DFT results

compound  space group  case  method  result
rhombohedral Mg2Pb2SnS5  R3m  under 2 GPa pressure  PET-MAD-S 1.6 (machine-learned potential)  volume 21.9 Å^3/atom
Mg2SeTe  I-42d  at 1.5 GPa  PBEsol  computed electronic band gap 2.39 eV